DFT results

According to HSE06 hybrid DFT, Ni<sub>3</sub>PtO<sub>2</sub>(BO<sub>3</sub>)<sub>2</sub> (C2/m) has a calculated minimum direct energy gap of 3.68 eV and a calculated SOC-corrected band gap of 3.62 eV.
According to r²SCAN+U, BaTi<sub>8</sub>O<sub>16</sub> (I-4) has a formation energy per atom of -3.32 eV atom⁻¹.
According to r2SCAN meta-GGA, TmMo6S8 (R-3) has an average partial charge on thulium by Bader partitioning of 2.03 e, an average partial charge on molybdenum by Bader partitioning of 0.98 e and an average partial charge on sulfur by Bader partitioning of -0.99 e.
According to r2SCAN meta-GGA, LaMgAl (P-62m) has a plasma energy of 1.49 eV, an rms Fermi velocity ⟨v_F²⟩^(1/2) of 3.11 ×10⁵ m/s, a ρ·λ of 74.4 ×10⁻¹⁶ Ω m², a plasma frequency along the direction where it is lowest of 1.23 eV, a maximum plasma frequency of 1.90 eV and a resistivity scaling figure of merit ρλ for the best axis of 47.6 ×10⁻¹⁶ Ω m².